Simulation summary

DFT-HSE06 predicts that orthorhombic Fe₅Ir(010) (No. 65) (13.0-Å-thick slab) has a computed E_gap of 0.00 eV.